Formula & System & Functional & Remark & Most stable charge state over the full E_F range of the a-InGaZn₄O₇ bandgap [e] \\
\hline
an O vacancy near the interface of amorphous HfO2 on amorphous InGaZn4O7 & 5.4 Å into the amorphous HfO2 from interface 1 & HSE06 hybrid DFT & one site in one model; shallow levels aren't counted; the defect moves or rebonds away from this site; a lower structure may be missing & 2 \\
substitutional Al on an Zn site with added H near the amorphous Al₂O₃/amorphous InGaZn₄O₇ interface & d_int = 6.7 Å (in a-InGaZn₄O₇, from interface #1) & HISS & one site in one model; shallow levels aren't counted & 2 \\